First-principles data

HSE gives tetragonal Y-Mg-Al-In compound Y6Mg2AlIn3 in I4mm, no. 107 a volume of 26 Å³/atom.

PET-OMAD-S (machine-learned potential) predicts that tetragonal V5RuGe2 (vanadium ruthenium germanide) in P-4m2, no. 115 has an elastic constant C44 of 88.22 GPa, a Poisson's ratio (Hill average) of 0.279, a longitudinal speed of sound in a polycrystal of 6.399 km/s, a transverse speed of sound in a polycrystal of 3.541 km/s and an elastic Debye temperature of 499.6 K.

PBEsol+DMFT gives cubic Cd-Rh-Pd-Zn compound CdRhPdZn in F-43m, no. 216 a largest lasting moment of a d shell in the paramagnet of 0.010 μB, a largest instantaneous moment of a d shell of 0.964 μB and a mass enhancement of the quasiparticles of 1.067.

GGA-PBEsol gives tetragonal Cs2NaTaSe4 (cesium sodium tantalum selenide) in I-42m, no. 121 a mean electronic relative permittivity of 4.469, a long-wavelength refractive index (mean over directions) of 2.114 and a birefringence (extraordinary less ordinary index) of -0.031.

r2SCAN+D3(BJ)-ATM gives orthorhombic Y-Zn-Al-Ga compound Y6Zn3AlGa2 in Immm, no. 71 (+1.2% uniaxial strain along [001]) a density of states within about 0.4 eV of the Fermi level of 0.560 states/eV per atom, an energy relative to the unstrained cell of 1.140 meV/atom and a uniaxial stress, positive in tension of 1.371 GPa.

GGA-PBEsol predicts that orthorhombic Au2ZnSiS4 in Pmn2_1, no. 31 (-1.2% biaxial strain in the (001) plane) (remark: without LO-TO splitting) has a top optical phonon of 517 cm-1.

r²SCAN gives tetragonal InAl2NAs2 in I-4m2, no. 119 (+3% biaxial strain in the (001) plane) a volume of 20 Å³/atom.

SevenNet-0 (machine-learned potential) predicts that tetragonal Ge2C in I-4m2, no. 119 (remark: doubtful: it relaxed to a cell whose proportions differ from the given one's by over 8%) has a volume of 15 Å³/atom.